Computed values

With PBE0-D3(BJ) on r2SCAN+rVV10 geometries, we obtain for one H2 molecule in vitreous Sc₂O₃ (at one cell's bottleneck, in a ring of 4 Sc and 4 O atoms, centred 1.71 Å from the nearest atom of the undisturbed glass, closest contact H to O 1.76 Å) (remark: not checked against measurements; a learned potential made the glass; for the intact gas, which may also react with the glass) an energy barrier for permeation from the gas phase to the highest saddle point on the most favourable path through the glass of 1.73 eV and an Ea for diffusion (highest transition state on the easiest route through the glass vs. the most stable site) of 1.34 eV.
Calculations on La on Zr's site next to Sr on Hf's site in HfZrO4 in Pc (polar orthorhombic phase, Hf and Zr in alternate (001) planes, charge 0, spin 1/2, about C1 symmetry) with r2SCAN on HSE06 geometries (remark: the defect's images may have set the spin's place) yield a sum of Hf atomic spin populations of -0.01 electrons, a sum of La atomic spin populations of 0.01 electrons, a sum of O atomic spin populations of 1.03 electrons, a sum of Sr atomic spin populations of 0.00 electrons and a sum of Zr atomic spin populations of -0.03 electrons.
Calculations on a nitrogen interstitial in Ni1 Si2 in Fm-3m, #225 (most stable site, N next to 2 Si and 1 Ni) with DFT (r2SCAN) yield a q_Bader(N) of -2.00 e and a N Bader volume of 12.3 Å³.
Calculations on the vacancy-arsenic pair (V_Ge–As_Ge) in tetragonal GeO₂ (charge -2, spin 1/2, about C1 symmetry, nucleus: O with 3 Ge at 1.87 to 1.91 Å, 2.67 Å from the atom with the most spin) with DD-PBE0 on HSE06 geometries yield an a_iso(¹⁷O) of -3.40 MHz, an anisotropic part b of the ¹⁷O hyperfine interaction (A∥ = a_iso + 2b) of -3.33 MHz, a ¹⁷O quadrupole coupling constant of 7.64 MHz and a spin density integrated over the atom's Voronoi cell of 0.016 electrons.
With HSE06 on r2SCAN+rVV10 geometries, we obtain for Be-doped wurtzite ZnO with Be on 8.33% of cation sites ((0001) film at 0% biaxial strain, one quasi-random Zn44Be4O48 cell, uniform polarization reversal through the layered hexagonal structure) a theoretical energy gap (at the transition state) of 3.01 eV.
Calculations on an In atom (bonded to 5 O; 3.96 Å from the defect) at interstitial H (charge +1; as a hydroxyl; nearest metals Zn at 2.4 Å, Zn at 2.4 Å, In at 2.6 Å, Ga at 2.7 Å and In at 2.9 Å) in amorphous In-Ga-Zn oxide (In:Ga:Zn = 5:1:6) with HSE06 on r2SCAN geometries (remark: such values missed their lab check, which had only other elements; a learned potential made the glass) yield a ¹¹⁵In NMR quadrupolar coupling parameter C_Q of 144 MHz.
With hybrid DFT (HSE06), we obtain for the phosphorus-aluminum pair (P_Si–Al_Si) in O4 Si1 Zr1 in I4₁/amd, #141 (charge +1, spin 1/2, about Cs symmetry, nucleus: Zr with 8 O at 2.07 to 2.30 Å, 2.23 Å from the atom with the most spin) a CQ(⁹¹Zr) of 16.1 MHz, an EFG asymmetry parameter η of 0.85, a spin density integrated over the atom's Voronoi cell of -0.010 electrons, a net s-electron spin within the atom's projector augmented-wave sphere of -0.002 electrons, a p-orbital spin population in the atom's PAW sphere of -0.001 electrons and an integrated d spin density inside the atomic PAW sphere of -0.007 electrons.
Calculations on the reaction Ti(N(CH3)2)2Cl2* + SiH3* → Ti(N(CH3)2)2Cl* + SiH3Cl* on Si/Ti-terminated Ti5Si3(0001) with rev-vdW-DF2 (remark: this method puts whole depositions too far uphill; the program warned about an electronic state) yield a ΔrE for separately adsorbed species of 0.13 eV.